When HfNbO4 (Pc) is calculated with PBE, the mean atomic volume is 11.4 Å³/atom.
We ran r2SCAN on ordered Si$_{0.5}$Sn$_{0.5}$ (P6$_{3}$mc) (external pressure of 2 GPa) and found that its mean atomic volume is 26.4 Å³/atom.